Calculated properties

Compound	Space group	Case	Functional	Remark	Result
orthorhombic Sc2IrCrO8	Cmmm, #65	-	DFT (LDA)	-	electronic DOS in a window of about ±0.4 eV centered on the Fermi energy 0.536 states/eV per atom; electron spin polarization in an energy window around E_F 20.04 %; largest single-site spin moment (m_max) 1.341 μB
monoclinic Al2Ga4NP3As2	Pm, #6	-	GFN1-xTB (tight binding)	-	bulk modulus 68 GPa
tetragonal Ta8Zn	I4/mmm, #139	-	PET-OMat-S (machine-learned potential)	-	volume 17.9 A^3/atom
trigonal Ag4CuIn(11-20) slab	P3m1, #156	8.8 Å thick film	r2SCAN+D4	-	E_vac − E_F 4.11 eV
tetragonal CaCu2P2(100) slab	P4/nmm, #129	4.0 Å thick film	DFT-PBEsol	-	electronic DOS in a window of about ±0.2 eV centered on the Fermi energy 0.426 states/eV per atom
rhombohedral La8As3P3N	R-3m, #166	substitutional selenium on the phosphorus site, 1 of 6 replaced	DFT-PBEsol	-	electronic DOS in a window of about ±0.4 eV centered on the Fermi energy 0.592 states/eV per atom
tetragonal TiPtAu(110) slab	P4/nmm, #129	9.5 Å thick film	DFT-PBEsol	doubtful	electronic DOS in a window of about ±0.2 eV centered on the Fermi energy 0.602 states/eV per atom
hexagonal Ba2Mg6Sn3	P-62m, #189	-	hybrid DFT (HSE06)	-	calculated band gap 0.00 eV
rhombohedral Y8SiTe3Se3	R-3m, #166	-	HISS	-	electronic DOS in a window of about ±0.4 eV centered on the Fermi energy 0.354 states/eV per atom
hexagonal Mo2CSi	P-6m2, #187	neutral missing silicon atom, relative to the pure elements, supercell of 36 atoms	MACE-MPA-0 (machine-learned potential)	doubtful: it relaxed to a cell whose proportions differ from the given one's by over 8%	defect formation enthalpy ΔH_f 1.92 eV
1T-hafnium disulphide	-	2D sheet, 2 ML	rev-vdW-DF2	-	m_h* (harmonic average over directions) 0.257 m_0
monoclinic beryllium diphosphide (BeP2)	P2_1/c, #14	(001) slab, 10.3 Å thick film	DFT (LDA)	doubtful: it includes the strain energy of another functional's geometry	surface formation energy 1.30 J/m²